Computed values

We ran r2SCAN on UPdBaO₆ [P3̄1c] and found that its distance between the nearest palladium and oxygen atoms is 2.01 Å, its distance between the nearest uranium and oxygen atoms is 2.09 Å and its distance between the nearest barium and oxygen atoms is 2.69 Å. We ran r2SCAN on SnCoTi₁₀Sb₄ [I422] and found that its distance between the nearest cobalt and tin atoms is 2.62 Å, its shortest Ti–Ti bond length is 2.62 Å, its distance between the nearest titanium and cobalt atoms is 2.72 Å and its distance between the nearest titanium and antimony atoms is 2.75 Å. We ran r2SCAN on Y4IrGe3 [Pmm2] and found that its distance between the nearest iridium and germanium atoms is 2.63 Å, its shortest Ge–Ge bond length is 2.65 Å, its distance between the nearest yttrium and iridium atoms is 2.95 Å and its distance between the nearest yttrium and germanium atoms is 2.96 Å. We ran r2SCAN on Zn₃AuZr₃ [Imm2] and found that its shortest Zn–Zn bond length is 2.51 Å, its distance between the nearest gold and zinc atoms is 2.56 Å and its distance between the nearest zirconium and zinc atoms is 2.88 Å. We ran r²SCAN+rVV10 on C₁₂H₃₂CaO₁₉ [C2] and found that its distance between the nearest hydrogen and oxygen atoms is 0.97 Å, its distance between the nearest hydrogen and carbon atoms is 1.09 Å, its distance between the nearest carbon and oxygen atoms is 1.26 Å and its distance between the nearest calcium and oxygen atoms is 2.35 Å. When Zn2TiON2 [Cmc21] is calculated with r2SCAN, the distance between the nearest titanium and nitrogen atoms is 1.84 Å, the distance between the nearest titanium and oxygen atoms is 1.93 Å and the distance between the nearest zinc and nitrogen atoms is 1.98 Å. When NiCaGe₃ [I4mm] is calculated with r2SCAN, the distance between the nearest nickel and germanium atoms is 2.30 Å and the distance between the nearest calcium and germanium atoms is 3.12 Å. We ran r2SCAN on MoNb₈Ti₂ [C2/m] and found that its distance between the nearest niobium and molybdenum atoms is 2.76 Å, its shortest Nb–Nb bond length is 2.80 Å and its distance between the nearest titanium and niobium atoms is 2.81 Å. When AuSc₄S₂ [Cmcm] is calculated with r2SCAN, the distance between the nearest scandium and sulfur atoms is 2.54 Å and the distance between the nearest scandium and gold atoms is 2.78 Å. We ran r2SCAN on TmTl₂NaF₆ [C2/m] and found that its distance between the nearest thulium and fluorine atoms is 2.13 Å, its distance between the nearest sodium and fluorine atoms is 2.27 Å and its distance between the nearest thallium and fluorine atoms is 2.84 Å. We ran r2SCAN on In₃ZnPd₄ [P4/mmm] and found that its distance between the nearest palladium and zinc atoms is 2.68 Å and its distance between the nearest palladium and indium atoms is 2.80 Å. When C₈H₁₈N₄O₃ [C2/c] is calculated with r²SCAN+rVV10, the distance between the nearest hydrogen and oxygen atoms is 0.99 Å, the distance between the nearest hydrogen and nitrogen atoms is 1.03 Å, the distance between the nearest carbon and hydrogen atoms is 1.09 Å, the distance between the nearest carbon and oxygen atoms is 1.42 Å and the shortest N–N bond length is 1.44 Å.